Calculated properties

r2SCAN on r2SCAN+rVV10 geometries gives an unsupported (0001) nanosheet of 7 cation layers taken from the wurtzite polymorph of AlN (P6_3mc) (2×2 cell of 33 Å², terminated by 3 OH⁻ (positive face) and 3 H⁺ (negative face), with 1 Al replaced by Sc in the surface cation layer at the negative face) (remark: the same calculation in r2SCAN+rVV10 missed its lab check) a dopant segregation energy referenced to the mid-film site, negative when segregation is favored of 0.123 eV per Sc.
PBEsol on r2SCAN+rVV10 geometries gives a free-standing rutile (P42/mnm) GeO2(110) slab with 6 cation layers (2×1 cell, bare faces, 2 scandium in place of germanium and 1 oxygen vacancy per 36 Å² cell, dopants in the first cation layer from the surface) (remark: the same calculation in r2SCAN+rVV10 missed its lab check) a dopant segregation energy referenced to the mid-film site, negative when segregation is favored of -1.232 eV per Sc.
r2SCAN on r2SCAN+rVV10 geometries gives a self-supporting (101)-cut sheet of tetragonal anatase (I41/amd) TiO2 made up of 6 layers of cations (2×1, bare, 2 Sc for Ti and 1 O vacancy per cell (39 Å²), dopants in the cation layer just beneath the outermost one) (remark: the same calculation in r2SCAN+rVV10 missed its lab check) a dopant segregation energy referenced to the mid-film site, negative when segregation is favored of 0.091 eV per Sc.